Computed values

RbHgPuTe$_3$ (space group P2$_1$/m, No. 11) / r²SCAN+rVV10 / electric field gradient V$_{zz}$ at Hg -11.6 ×10²¹ V/m² / η$_Q$(Hg) 0.93